First-principles data

According to DFT-PBEsol, the (0001) surface of Ti5Si3C in P63/mcm has a work function Φ of 3.35 eV.
At the r2SCAN+rVV10 level, a (001)-oriented surface of orthorhombic ZrY2N in No. 71 shows a work function Φ of 3.06 eV.
According to DFT (r2SCAN), a (212)-oriented surface of triclinic Pd13Se2 in No. 2 has a work function Φ of 5.02 eV.
At the DFT (r2SCAN) level, a (11-20)-oriented surface of trigonal Fe5Si in No. 164 shows a work function Φ of 4.76 eV.